DFT results

mTASK run on Sr2AuP in R-3m finished: harmonic mean of the directional hole effective masses = 0.980 mₑ